Simulation summary

r2SCAN meta-GGA gives NiFeHf2 [P4/mmm, #123] a real dielectric function ε1(633 nm) of 3.8 and an imaginary permittivity ε″ at 633 nm of 15.
r²SCAN+rVV10 gives C14H14O2S2 [P-1, #2] an energy offset between the first and second valence bands of 0.39 eV.